Computed values

We ran RPBE//r²SCAN+rVV10 on the etch step (*NH)SiF2(CH3) + HF(g) + H2O(g) → *NH2 + H2O(g) + SiF3(CH3)(g) (HF breaking the last Si-N back bond, with H2O as the proton's relay) on hydroxylated α-cristobalite SiO2(101) (4.9 OH/nm², single silanols) (cell area 1.63 nm²) (remark: r2SCAN+rVV10 missed its lab check on barriers) and found that its barrier height ΔE‡ above the adsorbed pre-reaction complex is 0.91 eV, its barrier height relative to the separated reactants is 0.15 eV, its reverse activation barrier with respect to the adsorbed final state is 1.07 eV and its overall Ea (max. rise from any state to a later one, incl. desorption) is 0.91 eV.

When a Pca2_1 Hf0.5Zr0.5O2(001) ferroelectric capacitor with RuAl(110) top and bottom electrodes in short circuit (8 cation planes thick, ordered alloy, CsCl-type RuAl strained to fit the film, abrupt single-domain model, polarization counted from cubic fluorite, with 1/2 O removed and 1/2 N added for each outermost cation at its top interface, polarized toward the top interface, at the interface that the polarization points toward) is calculated with r²SCAN+rVV10 (remark: not checked against measurements), the furthest extent of the film's oxygen beyond its last cation layer towards the electrode is 0.46 angstrom.

We ran r²SCAN+rVV10 on rev-vdW-DF2 geometries on an ordered monolayer of the phosphonic acid C18H39O3P (R-PO(OH)2 → RPO3H* + ½ H2, R = octadecyl) on uncoated NiAl(110) substrate (packing density 4.33 molecules/nm², 1 per supercell) (remark: not checked against measurements) and found that its reaction energy per molecule relative to the uncoated surface and gas-phase molecules (negative = favorable) is -3.79 eV and its work function of the bare surface is 4.90 eV.

We ran transition-state theory on r²SCAN+rVV10 on the reaction O-AlMe(OiPr)* + H2O → O-Al(OH)(OiPr)* + CH4 (co-reactant's ligand exchange; following O-H* + AlMe2(OiPr) → O-AlMe(OiPr)* + CH4; the grafted Al is bonded to two O of the surface) on (-111) surface of monoclinic ZrO2, hydroxylated with 4.5 bridging OH per nm² (cell area 1.33 nm²) (remark: this method missed its lab check on barriers; a higher saddle may lie on the way; the barrier may be largely the molecule's release from another site) and found that its log10 of the barrier-crossing rate in s⁻¹ per vacant site from the gas phase at 300 °C and 1 Torr is 1.2, its log10 of the barrier-crossing rate in s⁻¹ per vacant site from the gas phase at 400 °C and 1 Torr is 1.3, its log10 k for the surface reaction of the adsorbed reactant (k in s⁻¹, 100 °C) is -3.6, its log10 k for the surface reaction of the adsorbed reactant (k in s⁻¹, 200 °C) is -0.2, its log10 k for the surface reaction of the adsorbed reactant (k in s⁻¹, 300 °C) is 2.0 and its log10 k for the surface reaction of the adsorbed reactant (k in s⁻¹, 400 °C) is 3.6.